Calculated properties

in-plane diffusion of the Ta vacancy within the (10-13) twin boundary in WC-type TaN / PBEsol (remark: not checked against measurements) / segregation energy from the same defect in bulk TaN (negative if bound) -1.32 eV